Simulation summary

hybrid DFT (HSE06) run on ScInSb2S6 (R3m) finished: calculated minimum direct band gap = 1.233 eV
GW (G0W0@HSE06) run on GeH3Cl (Cmc21), under 3 GPa finished: calculated minimum direct band gap = 7.716 eV